Simulation summary

Crystal	Symmetry	System	Functional	Remark	Result
wurtzite aluminum nitride	P63mc, No. 186	Mo substituting for Al (MoAl), net charge +3 per defect, number density 1 x 10^20/cm^3, scattering by free charge carriers excluded	PBEsol (partly with r2SCAN force constants) + T-matrix and Boltzmann transport	the same calculation in r2SCAN missed its lab check on dopants that give free carriers; from a small supercell, whose images affect the defect strongly	mean inverse phonon lifetime at 2 THz from the defect mass difference alone 1.2 ns⁻¹; mean inverse phonon lifetime at 3 THz from the defect mass difference alone 9.4 ns⁻¹; mean inverse phonon lifetime at 4 THz from the defect mass difference alone 69 ns⁻¹; mean inverse phonon lifetime at 6 THz from the defect mass difference alone 140 ns⁻¹; mean inverse phonon lifetime at 8 THz from the defect mass difference alone 64 ns⁻¹; mean inverse phonon lifetime at 12 THz from the defect mass difference alone 60 ns⁻¹
beta-gallium(III) oxide	-	Na substituting for Ga (NaGa), 1×10²⁰ defects per cm³ on octahedral gallium sites, each of charge -2, ignoring scattering by free electrons and holes	r2SCAN + T-matrix and Boltzmann transport	this method missed its lab check on dopants that give free carriers	mean inverse phonon lifetime at 1.5 THz from the defect mass difference alone 0.17 ns⁻¹; mean inverse phonon lifetime at 2 THz from the defect mass difference alone 0.59 ns⁻¹; mean inverse phonon lifetime at 3 THz from the defect mass difference alone 2.4 ns⁻¹; mean inverse phonon lifetime at 4 THz from the defect mass difference alone 12 ns⁻¹; mean inverse phonon lifetime at 6 THz from the defect mass difference alone 43 ns⁻¹